Calculated properties

At the LAK on r2SCAN geometries level, AlP (F-43m) with S on 6.25% of the P sites (1.5×10²¹ cm⁻³) (periodic array of neutral dopants, at the undoped r2SCAN lattice, no spin-orbit coupling) (remark: the same calculation in HSE06 missed its lab check) shows an optical mass m_opt of the unperturbed host bands filled to the same electron concentration of 0.484 m_e and an unscreened ħω_p (undoped host, rigid bands, same electron concentration) of 2.08 eV.

According to transition-state theory on RPBE with r2SCAN+rVV10's prefactor, a V monomer on Ru(0001) (remark: the same calculation in r2SCAN+rVV10 missed its lab check on barriers) has a rate constant k_hop(25 °C) per path, easiest direction of 190000 s⁻¹, a rate constant k_hop(100 °C) per path, easiest direction of 6e+06 s⁻¹, a rate constant k_hop(250 °C) per path, easiest direction of 3e+08 s⁻¹ and a rate constant k_hop(400 °C) per path, easiest direction of 2.7e+09 s⁻¹.

At the r2SCAN with HSE06 band edges level, S on O's site in cubic La2O3 (Ia-3) (with the pure elements as reservoirs) (remark: not checked against measurements) shows a formation energy (E_F = E_g/2) of 3.02 eV and a q minimizing the formation energy E_f(q) at E_F = E_g/2 above the VBM of 0.00 e.

At the RPBE on rescaled r2SCAN geometries level, an unsupported 1.28-nm-thick nanosheet with (100) faces, made of NiSi (Pnma) (20-atomic-layer slab, both surfaces Si-terminated, unrelaxed spacing of 0.87 Å to the subsurface Ni layer, ordered O adlayer (5.4 atoms/nm²) on the top surface, T = 300 K, transport along [010]) (remark: not checked against measurements) shows a conductance per unit width in the ballistic limit of 7.96 G₀/nm, a specific ballistic conductance G_b/A of 0.475 ×10¹⁵ S/m², a Sharvin conductance per unit area relative to the bulk value of 0.843, an electrical conductivity normalized to the bulk value for the same constant relaxation time of 0.567 and a ballistic conductance normalised by that of the bare film for the same transport direction of 0.919.

According to HISS, interstitial H near the interfaces of the Hf0.5Zr0.5O2/SiO2 stack on Si(001) (3.1 Å into the amorphous Hf0.5Zr0.5O2 from interface 2, the first interface of SiO2 with Hf0.5Zr0.5O2, bonded to 1 O at charge +1, bonded to 2 Hf + 1 Zr at charge -1, Fermi level at the VBM of Si, against H2 molecules) (remark: one site in one model; the H stays a proton, with its electrons on the stack's own atoms; not checked against measurements) has a ΔH_f (q = 0) of 0.69 eV.

According to r2SCAN with HSE06 band edges, a scandium substitutional on aluminum (Sc_Al) in ordered In0.25Al0.75P (P-43m) (chemically ordered alloy, growth conditions giving the lowest formation energy, Δμ(Sc) = -2.64 eV, Δμ(Al) = -0.74 eV with respect to elemental Sc and Al) (remark: the defect may not keep this charge in a larger cell; not checked against measurements) has a defect formation energy at the valence band maximum (q = -2) of 7.18 eV.

According to optB88-vdW//rev-vdW-DF2, the reaction MoCp2Cl2(g) + 5/4 HCOOH(g) → Mo(s) + 7/4 CpH(g) + 5/2 CO(g) + 2 HCl(g) (remark: this method missed its lab check, putting depositions too far uphill) has an E_elec(products) − E_elec(reactants) of 4.03 eV, a Δ_rG at 200 °C, p_i = 1 bar for every gas of 0.57 eV, a Δ_rG at 300 °C, p_i = 1 bar for every gas of -0.06 eV and a Δ_rG at 400 °C, p_i = 1 bar for every gas of -0.68 eV.

According to r2SCAN on r2SCAN+rVV10 geometries, a surface Cu atom (bonded to 9 Cu, and to Cl of the adsorbate; level with the adsorbate-free surface's top heavy atom; one of 3 alike) beside the adsorbed product of the step TaCl5 → TaCl4* + Cl* on adsorbate-free Cu (111) facet (surface coverage 1.14 nm⁻²) (remark: the product may have lower forms) has an initial-state Bader charge of Cu (no core hole) of 0.14 e, a Cu Bader charge (core-hole state, incl. hole charge) of 0.64 e and a spread of the Cu 2p3/2 initial-state shifts across like atoms (highest minus lowest) of 0.14 eV.

At the r2SCAN+rVV10 level, Ba,Nb-codoped polar orthorhombic Hf0.5Zr0.5O2 (Pca2₁) with 6.25% Ba and 12.5% Nb on the cation sites (at zero stress, one Hf13Zr13Nb4Ba2O64 SQS realization, spatially uniform switching, roles of polar and spacer layers exchanged) (remark: not checked against measurements) shows a total energy change on polarization reversal with the dopant configuration frozen of -4.9 meV per formula unit and a spontaneous polarization P_s (half the switched charge along c) of 49.6 μC/cm².

According to r2SCAN, interstitial iron (Fe_i) in ordered In0.25Al0.75As (P-43m) (chemically ordered alloy) has a net atomic charge of Fe from Bader analysis, defect charge state +2 of 0.66 e, a net atomic charge of Fe from Bader analysis, defect charge state +1 of 0.32 e and a net atomic charge of Fe from Bader analysis, defect charge state 0 of -0.19 e.

At the transition-state theory on RPBE//r2SCAN+rVV10 level, the etch step (*O)2SiF2 + H2O(g) → (*O)SiF2(OH) + *OH (H2O breaking the Si-O back bond; once the site has reacted with 1 HF) on α-quartz SiO2(10-10) with 7.6 vicinal silanols per nm² (lateral cell size: 1.31 nm²) (remark: r2SCAN+rVV10 missed its lab check on barriers; a higher saddle may lie on the way) shows a log10 of the forward rate per vacant site (s⁻¹) from the gas at a reactant partial pressure of 1 Torr and 25 °C of -15.6, a log10 of the forward rate per vacant site (s⁻¹) from the gas at a reactant partial pressure of 1 Torr and 250 °C of -8.3, a log10 of the forward rate per vacant site (s⁻¹) from the gas at a reactant partial pressure of 1 Torr and 600 °C of -4.4, a log10 k (k in s⁻¹, reaction from the adsorbed state, 25 °C) of -9.3 and a log10 k (k in s⁻¹, reaction from the adsorbed state, 250 °C) of -0.3.

At the HSE06 level, interstitial K in Mg3CdTe4 (P-43m) (an ordered alloy) (remark: the guest may have taken a host atom's site; this charge state isn't settled) shows a minimum K–Te interatomic distance in charge state -1 of 3.17 Å.

At the HSE06 level, a lithium substitutional on gallium (Li_Ga) in alpha-Ga2O3 (remark: this charge state isn't settled) shows a minimum Li–O interatomic distance in charge state +4 of 1.83 Å and a displacement of Li from the lattice site in charge state +4 of 0.77 Å.

At the r2SCAN+rVV10 level, the etch step HF(g) → F (on 1 Zr) + H (on 1 O) (HF splitting its H-F bond, starting over Zr and O) on hydroxylated monoclinic ZrO2(001), with 7.5 bridging OH per nm² (1.07 nm² cell) shows a ZPE(adsorbed reactant state) − ZPE(separated reactants) of 0.04 eV and a zero-point energy correction to the reaction energy relative to the separated reactants of 0.10 eV.

According to ωB97X-D3(BJ), gaseous W(GeH2F)F5 has a dipole moment of 1.55 D.

At the LAK on r2SCAN geometries level, a Zn atom (bonded to 4 O; 3.37 Å from the defect) at an O vacancy (charge 0; the missing O was bonded to 1 Ga and 2 Zn; nearest metals Zn at 1.3 Å, Ga at 1.6 Å, Ga at 2.8 Å, Zn at 2.9 Å and Zn at 3.4 Å) in a-InGaZnO (In:Ga:Zn = 1:3:6) (remark: such values missed their lab check; a learned potential made the glass) shows a C_Q (e²qQ/h) of ⁶⁷Zn of 18.3 MHz.